Calculated properties

Formula & Case & Method & Mean Ti–Cl bond distance [angstrom] & Mean Ti–OH bond distance [angstrom] & ⟨r(Ti–OH2)⟩ [angstrom] & Number of H-bonds donated to outer-shell waters & Total number of HBs accepted from the outer solvating waters \\
\hline
[TiCl(OH)$_{4}$(H$_{2}$O)]²⁻(aq) & octahedral, doublet & B3LYP-D4/C-PCM with 12 explicit outer waters & 2.822 & 1.990 & 2.439 & 5 & 11 \\